GdNi2Ge2(001) in No. 139 | r2SCAN meta-GGA | surface formation energy 1.46 J/m2
Pd2Cu3(001) in No. 123 | r2SCAN meta-GGA | surface formation energy 1.84 J/m2
Tb2MgGe2 in P4/mbm, (310) surface | r2SCAN meta-GGA | surface formation energy 1.30 J/m2
ZnSnBi2 in I-42d, (114) surface | r2SCAN+rVV10 | surface formation energy 0.58 J/m2
WNi6Zn in P4/mmm, (112) surface, no spin | r2SCAN meta-GGA | surface formation energy 2.35 J/m2
Mn4Co11Ge5(310) in No. 87 | r2SCAN meta-GGA | surface formation energy 2.10 J/m2
CoNi7Si8(110) in No. 2, without spin polarization | DFT (PBEsol) | surface formation energy 2.19 J/m2
PaZr2 in Cmcm, (011) surface | r2SCAN+rVV10 | surface formation energy 2.04 J/m2
Na3Ga3Te2O12 in Ia-3d, (110) surface | r2SCAN meta-GGA (remark: perhaps lowered by a distortion) | surface formation energy 1.58 J/m2
YZrO3 in C2, (10-1) surface | r2SCAN meta-GGA | surface formation energy 1.59 J/m2
BeCdSn2P4(110) in No. 82 | r2SCAN meta-GGA | surface formation energy 0.81 J/m2
YCoO3 in Pnma, (001) surface, no spin | r2SCAN+rVV10 | surface formation energy 2.07 J/m2
Cd4ZnS5(001) in No. 119 | r2SCAN+rVV10 | surface formation energy 0.73 J/m2
Al5Se8 in F-43m, (311) surface | DFT (PBEsol) | surface formation energy 0.26 J/m2
LuRh(211) in No. 221 | r2SCAN meta-GGA | surface formation energy 1.75 J/m2
AlB2-type YB2(11-21) in No. 191 | r2SCAN+rVV10 | surface formation energy 2.11 J/m2